1. tetragonal WGe2 (tungsten germanide) (space group I4/mmm): DFT-r2SCAN mass per unit volume 12.10 g/cm³, avg. NN distance r_NN 2.667 angstrom, average distance between Ge and its 10 nearest neighbours 2.723 angstrom; vs experiment: density 12.1 g/cm³ (MoSi2 type, X-ray density, Ge-rich limit of homogeneity range, X-ray powder diffraction)
2. tetragonal MgYLa2O (magnesium yttrium lanthanum oxide) (space group P4/mmm): DFT-r2SCAN mass per unit volume 5.288 g/cm³, avg. NN distance r_NN 2.684 angstrom, a 5.218 angstrom, c-axis lattice parameter 4.693 angstrom, mean distance between the lanthanum site and the 2 closest atoms 2.609 angstrom
3. BaMgCu2Si2 (space group P-3m1): DFT-r2SCAN mass per unit volume 4.888 g/cm³, avg. NN distance r_NN 2.638 angstrom, a 4.188 angstrom, c-axis lattice parameter 7.715 angstrom, mean distance between the magnesium site and the 12 closest atoms 2.761 angstrom
4. tetragonal SbSeO (space group I4/mmm): DFT-r2SCAN mass per unit volume 6.241 g/cm³, avg. NN distance r_NN 2.308 angstrom, a 3.880 angstrom, c-axis lattice parameter 15.32 angstrom, average Se-site bond length (first coordination sphere) 2.342 angstrom
5. CdSnSTe (space group Cm): DFT-r2SCAN mass per unit volume 5.165 g/cm³, avg. NN distance r_NN 2.695 angstrom, a 15.46 angstrom, lattice parameter b 4.690 angstrom, c-axis lattice parameter 6.932 angstrom, ∠(a, c) of the conventional cell 90.78 degrees
6. tetragonal BaNiSn2Ge (barium nickel tin germanide) (space group I4mm): DFT-r2SCAN mass per unit volume 7.085 g/cm³, avg. NN distance r_NN 2.679 angstrom, a 4.708 angstrom, c-axis lattice parameter 10.70 angstrom, mean distance between the barium site and the 17 closest atoms 3.571 angstrom
7. rhombohedral ZrTi3S8 (zirconium titanium sulfide) (space group R-3m): DFT-r2SCAN mass per unit volume 3.277 g/cm³, avg. NN distance r_NN 2.445 angstrom, a 6.966 angstrom, c-axis lattice parameter 17.77 angstrom, average distance between Ti and its 6 nearest neighbours 2.436 angstrom, average distance between Zr and its 6 nearest neighbours 2.550 angstrom
8. orthorhombic TeO2 (space group Pmc21): HSE06+D3 mass per unit volume 5.668 g/cm³, avg. NN distance r_NN 1.863 angstrom, a 5.328 angstrom, lattice parameter b 4.367 angstrom, c-axis lattice parameter 8.039 angstrom, mean distance between the tellurium site and the 3 closest atoms 1.895 angstrom; vs experiment: TeO2 (tetragonal 422, P41212): density 5990 kg/m³, or 5.99 g/cm³
9. Zn4SiGeO8 (space group F-43m): DFT-r2SCAN mass per unit volume 5.826 g/cm³, avg. NN distance r_NN 1.820 angstrom, a 8.237 angstrom, average distance between Ge and its 4 nearest neighbours 1.774 angstrom, average distance between Si and its 4 nearest neighbours 1.666 angstrom
10. monoclinic WAlSe4 (tungsten aluminum selenide) (space group C2/m): DFT-r2SCAN mass per unit volume 6.703 g/cm³, avg. NN distance r_NN 2.451 angstrom, a 11.46 angstrom, lattice parameter b 7.087 angstrom, c-axis lattice parameter 6.487 angstrom, ∠(a, c) of the conventional cell 97.70 degrees
11. monoclinic Ga2GeTe4 (space group C2/m): DFT-PBEsol mass per unit volume 6.222 g/cm³, avg. NN distance r_NN 2.705 angstrom, a 13.80 angstrom, lattice parameter b 4.288 angstrom, c-axis lattice parameter 6.904 angstrom, ∠(a, c) of the conventional cell 109.3 degrees
12. trigonal intermetallic ZrNiCuAl (space group P-3m1): DFT-r2SCAN mass per unit volume 6.706 g/cm³, avg. NN distance r_NN 2.513 angstrom, a 4.141 angstrom, c-axis lattice parameter 8.018 angstrom, shortest distance between nickel and a neighbouring atom 2.483 angstrom